Within r2SCAN with HSE06 band edges, a-HfSiO₄ with a largely disordered ScZn overlayer, interfacial oxygen 4.5 nm⁻² (remark: a learned potential made the glass; doubtful) is found to have a hole barrier of 4.808 eV.

crystalline Al3Nb on amorphous HfO2 with 4.5 O/nm² between them was studied in r2SCAN with HSE06 band edges (remark: a learned potential made the glass; doubtful), where its hole barrier equals 4.348 eV.